Calculated properties

When K3Ag2AuF6 (space group C2/m) is calculated with HISS+SOC, the average electron effective mass is 1.30 m₀.
When Cs3RbAu2As2 (space group Pm) is calculated with DFT (PBEsol), the average electron effective mass is 0.38 m₀.
When KRhS2 (space group P-3m1) is calculated with DFT (PBEsol), the average electron effective mass is 0.43 m₀.
When CsK2Ag3Sb2 (space group R-3m) is calculated with DFT (LDA), the average electron effective mass is 0.25 m₀.
When Li2ThGeS4 (space group P2/m) is calculated with DFT (PBEsol), the average electron effective mass is 0.73 m₀.
When Zn3InAlSe6 (space group R3) is calculated with optB88-vdW, the average electron effective mass is 0.14 m₀.
When Ga4AlAsP4 (space group R3m) is calculated with DFT (PBEsol), the average electron effective mass is 0.37 m₀.
When CdHg2ZnS4 (space group Cm) is calculated with DFT (PBEsol), the average electron effective mass is 0.05 m₀.
We ran AM05 on CaPbWO6 (space group P312) and found that its average electron effective mass is 0.50 m₀.
We ran MS1 on CsRb2KH4 (space group P4/mmm) and found that its average electron effective mass is 0.55 m₀.
When Mg2ZnCdS4 (space group I-4) is calculated with EV93, the average electron effective mass is 0.28 m₀.
When BaHN (space group I4mm) is calculated with OFR2, the average electron effective mass is 0.45 m₀.
We ran DFT (r2SCAN) on K2GeF2Cl4 (space group I4/mmm) and found that its average electron effective mass is 0.67 m₀.
We ran DFT (PBEsol) on Cs3Na3H4F2 (space group Amm2) and found that its average electron effective mass is 1.09 m₀.
When CsBeAs (space group P-6m2) is calculated with WC, the average electron effective mass is 0.33 m₀.
We ran r²SCAN+D4 on MgHgZnSSe2 (space group Cc) and found that its average electron effective mass is 0.15 m₀.